Calculated properties

Compound & System & Theory & Remark & min. recoil energy required for ejection [eV] & Threshold recoil energy as a multiple of the removal energy without relaxation \\
\hline
adsorbate-free Au(100) & recoil ejection of Au from the surface, outermost Au pushed directly away from the surface along its normal, 8 Au-Au bonds holding it, 1.35 nm² cell at 0 K & r²SCAN molecular dynamics & this method missed its lab check on differences between elements' cohesive energies & 4.34 & 1.10 \\
clean Mo(100) surface after addition of 5.1 S/nm² & recoil ejection of Mo from the surface, kick along the outward normal to Mo, 9 Mo-Mo and 2 Mo-S bonds to the surface, 1.06 Å below the highest atom, 0.79 nm² cell at 0 K & r²SCAN molecular dynamics & this method missed its lab check on differences between elements' cohesive energies & 7.38 & 1.15 \\